Calculated properties

Compound  Space group  Case  Method  Remark  Result
Sn3Ge12Pb  P3m1, no. 156  uniaxial [11-20] strain of -0.5%  optPBE-vdW  doubtful: the cell's symmetry or starting geometry may have kept it from a lower structure  elastic strain energy 0.034 meV atom⁻¹; longitudinal stress in uniaxial tension (+) or compression (−) -0.133 GPa
BiVCl6  R-3, no. 148  uniaxial [0001] strain of -1%  SevenNet-0 (machine-learned potential)  -  elastic strain energy 0.239 meV atom⁻¹; longitudinal stress in uniaxial tension (+) or compression (−) -0.286 GPa
ordered Ba0.5Sr0.5O  P-6m2, no. 187  uniaxial [11-20] strain of +2%  rigid-ion Morse (force field)  -  elastic strain energy 1.482 meV atom⁻¹; longitudinal stress in uniaxial tension (+) or compression (−) 1.244 GPa
KLiCrO4  I-4, no. 82  +2% isotropic strain within the (001) plane  PET-MAD-S 1.6 (machine-learned potential)  -  elastic strain energy 1.459 meV atom⁻¹; mean in-plane normal stress in the tension-positive convention 0.690 GPa